Stillinger-Weber (force field) gives Zn₅Hg₂S₄Se₃ [#160] an arithmetic mean of the Voigt and Reuss shear moduli of 27.93 GPa, an E_VRH of 74.54 GPa, a single-crystal elastic constant C11 of 110.0 GPa, a single-crystal elastic constant C12 of 56.01 GPa, a single-crystal elastic constant C13 of 54.60 GPa and a single-crystal elastic constant C33 of 126.0 GPa. PET-OMat-S (machine-learned potential) predicts that Ba₂SbSiAs [#11] has an arithmetic mean of the Voigt and Reuss shear moduli of 8.52 GPa, an E_VRH of 23.08 GPa, a Voigt-Reuss-Hill Poisson ratio ν_VRH of 0.355, a v_L (polycrystal) of 2.859 km/s, a v_t (polycrystal) of 1.356 km/s and a θ_D from elastic constants of 137.8 K. r2SCAN+D3(BJ) gives GaAlSe2 [P-6m2] (on the lattice of GaAlTe2) an arithmetic mean of the Voigt and Reuss shear moduli of 8.69 GPa, an E_VRH of 17.88 GPa, a single-crystal elastic constant C11 of 48.91 GPa, a single-crystal elastic constant C12 of 8.08 GPa and a single-crystal elastic constant C13 of -3.73 GPa. PET-OMAD-S (machine-learned potential) predicts that Ga₅Sc₄Sr [#123] has an arithmetic mean of the Voigt and Reuss shear moduli of 27.65 GPa, an E_VRH of 72.91 GPa, a single-crystal elastic constant C11 of 74.49 GPa, a single-crystal elastic constant C12 of 64.84 GPa, a single-crystal elastic constant C13 of 58.17 GPa and a single-crystal elastic constant C33 of 92.10 GPa. PET-OMat-S (machine-learned potential) gives Nd2Ni4AlSi3 [P-4m2] an arithmetic mean of the Voigt and Reuss shear moduli of 53.85 GPa, an E_VRH of 141.1 GPa, a single-crystal elastic constant C11 of 200.3 GPa, a single-crystal elastic constant C12 of 63.42 GPa, a single-crystal elastic constant C13 of 105.3 GPa and a single-crystal elastic constant C33 of 166.6 GPa. PET-OMat-S (machine-learned potential) predicts that Mn₈CrVAl₆ [#139] has an arithmetic mean of the Voigt and Reuss shear moduli of 73.85 GPa, an E_VRH of 188.1 GPa, a single-crystal elastic constant C11 of 265.0 GPa, a single-crystal elastic constant C12 of 56.55 GPa, a single-crystal elastic constant C13 of 115.4 GPa and a single-crystal elastic constant C33 of 156.2 GPa. rVV10 predicts that C2H7N3Se2 [P-1] has an arithmetic mean of the Voigt and Reuss shear moduli of 10.70 GPa, an E_VRH of 27.75 GPa and a Voigt-Reuss-Hill Poisson ratio ν_VRH of 0.297. PET-OMat-S (machine-learned potential) gives Ni₈Cr [#139] an arithmetic mean of the Voigt and Reuss shear moduli of 96.03 GPa, an E_VRH of 247.5 GPa, a single-crystal elastic constant C11 of 348.1 GPa, a single-crystal elastic constant C12 of 78.92 GPa, a single-crystal elastic constant C13 of 158.1 GPa and a single-crystal elastic constant C33 of 271.4 GPa. SevenNet-l3i5 (machine-learned potential) predicts that Cd7MgS7Se [R3m] has an arithmetic mean of the Voigt and Reuss shear moduli of 15.62 GPa, an E_VRH of 42.56 GPa, a single-crystal elastic constant C11 of 77.74 GPa, a single-crystal elastic constant C12 of 41.66 GPa, a single-crystal elastic constant C13 of 36.78 GPa and a single-crystal elastic constant C33 of 79.57 GPa. SevenNet-0 (machine-learned potential) gives Al₂PtFe [#123] an arithmetic mean of the Voigt and Reuss shear moduli of 51.47 GPa, an E_VRH of 141.5 GPa, a single-crystal elastic constant C11 of 216.3 GPa, a single-crystal elastic constant C12 of 167.3 GPa, a single-crystal elastic constant C13 of 174.5 GPa and a single-crystal elastic constant C33 of 230.1 GPa. PET-OMat-S (machine-learned potential) gives Al₃CuCo₄ [#99] an arithmetic mean of the Voigt and Reuss shear moduli of 52.29 GPa, an E_VRH of 140.2 GPa, a single-crystal elastic constant C11 of 166.8 GPa, a single-crystal elastic constant C12 of 147.4 GPa, a single-crystal elastic constant C13 of 129.1 GPa and a single-crystal elastic constant C33 of 172.0 GPa. PET-OMat-S (machine-learned potential) predicts that Sn₄Si₃ [#160] has an arithmetic mean of the Voigt and Reuss shear moduli of 27.19 GPa, an E_VRH of 68.50 GPa, a single-crystal elastic constant C11 of 85.90 GPa, a single-crystal elastic constant C12 of 26.73 GPa, a single-crystal elastic constant C13 of 26.38 GPa and a single-crystal elastic constant C33 of 97.74 GPa. DFT-PBEsol predicts that GaRbBr₆ [#1] has an arithmetic mean of the Voigt and Reuss shear moduli of 2.43 GPa, an E_VRH of 6.36 GPa, a Voigt-Reuss-Hill Poisson ratio ν_VRH of 0.310, a v_L (polycrystal) of 1.592 km/s and a v_t (polycrystal) of 0.835 km/s. EAM (force field) gives Ta5Mo3 [P4/mmm] an arithmetic mean of the Voigt and Reuss shear moduli of 81.00 GPa, an E_VRH of 215.3 GPa, a single-crystal elastic constant C11 of 289.5 GPa, a single-crystal elastic constant C12 of 168.8 GPa, a single-crystal elastic constant C13 of 166.3 GPa and a single-crystal elastic constant C33 of 304.8 GPa. MACE-MPA-0 (machine-learned potential) gives Zn₃NiLa₂ [#25] an arithmetic mean of the Voigt and Reuss shear moduli of 14.36 GPa, an E_VRH of 39.27 GPa, a Voigt-Reuss-Hill Poisson ratio ν_VRH of 0.367, a v_L (polycrystal) of 3.217 km/s, a v_t (polycrystal) of 1.475 km/s and a θ_D from elastic constants of 175.7 K. DFT-r2SCAN gives YMg₄La₃ [#123] an arithmetic mean of the Voigt and Reuss shear moduli of 21.37 GPa, an E_VRH of 53.37 GPa, a single-crystal elastic constant C11 of 46.79 GPa, a single-crystal elastic constant C12 of 31.00 GPa, a single-crystal elastic constant C13 of 28.99 GPa and a single-crystal elastic constant C33 of 47.25 GPa. MACE-MPA-0 (machine-learned potential) gives NiTaTi₂ [#123] (remark: doubtful: it relaxed to a cell whose proportions differ from the given one's by over 8%) an arithmetic mean of the Voigt and Reuss shear moduli of 36.46 GPa, an E_VRH of 101.3 GPa, a single-crystal elastic constant C11 of 193.7 GPa, a single-crystal elastic constant C12 of 133.9 GPa, a single-crystal elastic constant C13 of 135.6 GPa and a single-crystal elastic constant C33 of 179.6 GPa. DFT-HSE06 predicts that CuCsF₆ [#148] has an arithmetic mean of the Voigt and Reuss shear moduli of 4.64 GPa, an E_VRH of 12.10 GPa, a single-crystal elastic constant C11 of 16.76 GPa, a single-crystal elastic constant C12 of 5.83 GPa, a single-crystal elastic constant C13 of 5.24 GPa and a single-crystal elastic constant C33 of 27.99 GPa. DFT-r2SCAN gives AlInPAs [#156] (using the InAlPSb cell parameters) an arithmetic mean of the Voigt and Reuss shear moduli of 34.53 GPa, an E_VRH of 80.61 GPa, a single-crystal elastic constant C11 of 90.31 GPa, a single-crystal elastic constant C12 of 20.64 GPa and a single-crystal elastic constant C13 of 9.98 GPa. MACE-MPA-0 (machine-learned potential) predicts that Y₃Ba₇S₂ [#65] has an arithmetic mean of the Voigt and Reuss shear moduli of 9.93 GPa, an E_VRH of 25.26 GPa, a Voigt-Reuss-Hill Poisson ratio ν_VRH of 0.272, a v_L (polycrystal) of 2.883 km/s, a v_t (polycrystal) of 1.614 km/s and a θ_D from elastic constants of 148.3 K. PET-OMAD-S (machine-learned potential) predicts that NbTaN [#8] has an arithmetic mean of the Voigt and Reuss shear moduli of 114.8 GPa, an E_VRH of 298.5 GPa, a Voigt-Reuss-Hill Poisson ratio ν_VRH of 0.300, a v_L (polycrystal) of 5.758 km/s, a v_t (polycrystal) of 3.079 km/s and a θ_D from elastic constants of 433.8 K. Stillinger-Weber (force field) predicts that Zn₂Hg₂CdSe₅ [#160] (R3m configuration, 12% heteroatomic pairs) has an arithmetic mean of the Voigt and Reuss shear moduli of 24.23 GPa, an E_VRH of 63.80 GPa, a single-crystal elastic constant C11 of 100.8 GPa, a single-crystal elastic constant C12 of 44.10 GPa, a single-crystal elastic constant C13 of 36.80 GPa and a single-crystal elastic constant C33 of 87.44 GPa. SevenNet-0 (machine-learned potential) gives Co3PdNi4 [C2/m] an arithmetic mean of the Voigt and Reuss shear moduli of 63.34 GPa, an E_VRH of 172.6 GPa, a Voigt-Reuss-Hill Poisson ratio ν_VRH of 0.363, a v_L (polycrystal) of 5.598 km/s, a v_t (polycrystal) of 2.599 km/s and a θ_D from elastic constants of 386.4 K. SevenNet-0 (machine-learned potential) gives BiSc₃O₇ [#63] an arithmetic mean of the Voigt and Reuss shear moduli of 57.16 GPa, an E_VRH of 152.5 GPa, a Voigt-Reuss-Hill Poisson ratio ν_VRH of 0.334, a v_L (polycrystal) of 6.441 km/s, a v_t (polycrystal) of 3.219 km/s and a θ_D from elastic constants of 463.6 K.